formula  space group  system  method  remark  result
calcium cadmium oxide (Ca2CdO3)  #71  -  r2SCAN+rVV10  -  ΔEf -2.64 eV atom⁻¹
lithium gallium niobium oxide (Li7GaNb2O10)  #2  (1 -1 3) face  DFT (r2SCAN)  -  surface formation energy 0.92 J m⁻²
Se2S  #5  -  r2SCAN+rVV10  -  ρ 4.02 g/cm3; energy above the convex hull of competing phases 34 meV/atom; cohesion energy 2.78 eV atom⁻¹
nickel zinc boride (Ni8Zn8B)  #139  slab: large  DFT (r2SCAN)  +0.72 eV on another face  r²SCAN relative adsorption energy ΔΔE_ads(H2O − NH3) 0.31 eV